According to r2SCAN+rVV10, the (101) surface plane of Li<sub>2</sub>CdI<sub>4</sub> (#121) has a surface energy of 0.20 J/m².

According to r2SCAN+rVV10, the (211) surface plane of barite-type rubidium perchlorate has a surface energy of 0.25 J/m².

At the DFT (r2SCAN) level, the (110) surface of LiIn5O8 (F-43m) shows a surface energy of 1.15 J/m².

According to DFT (r2SCAN), the (11-1) surface plane of Mg<sub>2</sub>AuInS<sub>4</sub> (#8) has a surface energy of 0.39 J/m².

According to DFT (r2SCAN), the (111) surface plane of Ru<sub>3</sub>Si (#225) (remark: perhaps lowered by a distortion) has a surface energy of 1.87 J/m².

At the DFT (r2SCAN) level, the (010) surface plane of GdSn (#63) shows a surface energy of 0.80 J/m².

At the DFT (r2SCAN) level, the (110) surface plane of RhIrIn<sub>2</sub> (#225) shows a surface energy of 1.18 J/m².

At the DFT (r2SCAN) level, the (010) surface plane of CuAlTeSe (#9) shows a surface energy of 0.39 J/m².